| compound | space group | functional | remark | energy relative to the composition-weighted average of TiSi₃O₈ and TiSn₃O₈ in their P3m1 forms [meV atom⁻¹] |
|---|---|---|---|---|
| trigonal SnTiSi₂O₈ | P3m1, #156 | DFT-r2SCAN | doubtful: it includes the strain energy of another functional's geometry | -0.933 |